Task: estimate the r²SCAN+rVV10 result for one Xe atom in amorphous SiOCN with 11 at.% H (Si$_{40}$O$_{40}$N$_{18}$C$_{10}$H$_{14}$ model) (most favorable site in one cell, center to nearest glass atom 2.91 Å before insertion, shortest contact after insertion 2.91 Å for Xe–H, no thermal motion) (remark: the glass is a bond-switching model).
Answer: xenon partial charge from Bader analysis 0.04 e, largest shift in position of a host atom 0.02 Å and strain energy stored in the glass 0.00 eV

Q: What does r²SCAN+rVV10 give for one Xe atom in Si$_{36}$O$_{75}$H$_6$ model of amorphous SiO$_2$ with a 1:6 OH-to-Si ratio (transition structure at the bottleneck site of one cell, centred 1.85 Å from the nearest atom of the original gas-free glass, encircled by 10 Si and 10 O ring atoms, nearest contact xenon to hydrogen at 2.86 Å) (remark: the glass is a bond-switching model)?
A: The xenon partial charge from Bader analysis is 0.06 e, the largest shift in position of a host atom is 1.70 Å and the strain energy stored in the glass is 1.85 eV.

Task: estimate the r²SCAN+rVV10 result for one Xe atom in amorphous SiCN:H dielectric whose H atomic fraction is 39% (represented by Si$_{36}$N$_{22}$C$_{28}$H$_{54}$) (saddle-point configuration at one amorphous cell's bottleneck, nearest atom 2.03 Å from the bottleneck center in the gas-free matrix, minimum penetrant–matrix distance Xe–H 2.32 Å) (remark: the glass is a bond-switching model).
Answer: xenon partial charge from Bader analysis 0.04 e, largest shift in position of a host atom 0.66 Å and strain energy stored in the glass 0.66 eV

Task: estimate the r²SCAN+rVV10 result for one Xe atom in amorphous SiO2 (at one cell's lowest site, centred 3.06 Å from the nearest atom of the undisturbed glass, closest contact Xe to O 3.18 Å, at rest) (remark: a learned potential made the glass).
Answer: xenon partial charge from Bader analysis 0.04 e, largest shift in position of a host atom 0.15 Å and strain energy stored in the glass 0.05 eV